[r2SCAN+rVV10] amorphous Al2O3 with 7.2 OH per nm², C atom (bonded to H, 2 C and Co; one of 5 alike) of intact adsorbed CoCp(CO)2, coverage 0.90 per nm² (remark: one small patch, and a learned potential made the glass; the surface is metastable, as it has a lower form): d(C–H) = 1.08 angstrom, d_min(C–C) = 1.40 angstrom, C-C bond length (max) = 1.44 angstrom, d(C–Co) = 2.09 angstrom, height along the surface normal, measured from the adsorbate-free slab's topmost heavy atom = 1.7 angstrom
[RPBE//r2SCAN+rVV10] initially clean Ge(100)-p(2×2) with buckled dimers after adsorption of 3.1 O atoms per nm², 1.28 nm^2 surface supercell (remark: a rebuilt layer, which a real surface needn't reach; r2SCAN+rVV10 missed its lab check on level shifts): change in the vacuum level from the unmodified surface, with potentials aligned deep in the slab = 0.07 eV
[PBEsol on rescaled r2SCAN geometries] cubic Mo (space group Im3̄m, cubic), free-standing (110) slab, 0.22 nm thick,, 1 monolayer, 300 K, transport along [11̄1̄] (remark: not checked against measurements; the relaxation wasn't fully converged; functionals differ widely on its moments): ballistic Landauer conductance per unit width at μ − E_F = -0.2 eV = 10.0 G₀/nm, ballistic Landauer conductance per unit width at μ − E_F = -0.1 eV = 10.6 G₀/nm, ballistic Landauer conductance per unit width at μ − E_F = +0.1 eV = 11.0 G₀/nm, ballistic Landauer conductance per unit width at μ − E_F = +0.2 eV = 11.2 G₀/nm
[r2SCAN with half a core hole] amorphous In-Ga-Zn oxide (In:Ga:Zn = 1:1:4), O atom (neighbours Zn at 1.96 Å (which has 4 O), Zn at 1.97 Å (4 O), Zn at 2.01 Å (4 O), In at 2.22 Å (6 O)), defect-free, quenched sample 1, 1 eV broadening, energy scale calibrated to ZnO's measured peak (remark: not checked against measurements; a learned potential made the glass): absolute height of the 1st of 3 peaks in the oxygen K-edge absorption spectrum = 0.99 Mb, σ_peak (O K-edge, 2nd of 3 peaks) = 1.02 Mb, absolute height of the 3rd of 3 oxygen K-edge absorption peaks = 0.51 Mb
[r2SCAN+rVV10//rev-vdW-DF2] WSi2 (space group I4/mmm), (112) surface, outer planes as cut: Si/Si/W/Si at depths of 0.0/0.7/1.3/2.0 Å, axes: 3.2 × 3.2 × 7.9 Å (remark: not checked against measurements): E_surf (at mid-range chemical potentials) = 2.5 J m⁻²
[CCSD(T)//ωB97X-D3(BJ)] the gas-phase dissociative electron attachment e⁻ + TiMe4 → TiMe3⁻ + CH3 (remark: not checked against measurements; a ground state's spin is unsure): minimum energy thermochemically required for the reaction at 0 K = 2.30 eV
[HISS] interstitial H in amorphous In-Ga-Zn oxide (In:Ga:Zn = 1:1:2), 162-atom sample no. 6, Fermi level at the conduction band minimum, against ½H2 (remark: a learned potential made the glass; not checked against measurements; includes a lasting rearrangement of the glass): defect formation energy at the lowest-energy site (q = -1, OH beside two trapped electrons) = -0.28 eV
[rev-vdW-DF2] CH3N(CH)CH3 adsorbed on Al/Rh-terminated RhAl(110): d(C_ads–Rh_surf), shortest = 2.00 angstrom, max. C-N bond length (adsorbate) = 1.47 angstrom